First-principles data

InSe6Si2Tl (space group P1), start: r²SCAN
functional: GW (G₀W₀@r2SCAN)
calculated band gap: 3.60 eV

Ga6Np (space group P4/nbm)
functional: r²SCAN
net magnetic moment: 0.00 μB per atom

Ir2LaSnY (space group P42/mnm), without spin polarization
functional: r²SCAN
formation energy: -0.74 eV per atom

Ni2Sc3Si (space group Fd-3m)
functional: r²SCAN
volume: 16.1 Å³ per atom